formula & symmetry & case & theory & remark & result \\
\hline
GaAl3N4 & Pmn21 & N on Al's site, site 2a at 0 0.83 0.5 & HSE06 & - & (+2/+1) thermodynamic transition level above the valence band edge 1.27 eV; (+2/+1) thermodynamic transition level below the conduction band edge 3.70 eV; (+1/0) thermodynamic transition level above the valence band edge 2.25 eV; donor ionization energy (+1/0) 2.71 eV; acceptor ionization energy (0/-1) 2.70 eV; (0/-1) thermodynamic transition level below the conduction band edge 2.27 eV \\
SrTiO₃ & Imma & substitutional lithium impurity at the strontium site (LiSr) & r²SCAN with HSE06 band edges & By its imaginary polar vibration the perfect crystal would distort at 0 K, and these numbers are for the undistorted form & (+1/-1) thermodynamic transition level above the valence band edge 0.50 eV; (+1/-1) thermodynamic transition level below the conduction band edge 2.88 eV \\